DFT results

bare Cu(111), surface Cu atom (bonded to H and 9 Cu, and to Si of the adsorbate; 0.1 Å above the adsorbate-free surface's top heavy atom; one of 2 alike) beside intact adsorbed SiH2(NHtBu)2, coverage 0.67 per nm² | r²SCAN ΔSCF on r²SCAN+rVV10 geometries (remark: its lab check passed, but had no case like this) | Cu 2p3/2 core-level binding energy relative to EF (calibrated against one experimental peak): 933.28 eV | Cu 2p3/2 chemical shift referenced to the substrate's own Cu 2p3/2 line: 0.48 eV | initial-state contribution to the Cu 2p3/2 core-level shift relative to the substrate peak: 0.64 eV | core-hole screening contribution to the Cu 2p3/2 BE shift relative to the substrate signal: -0.16 eV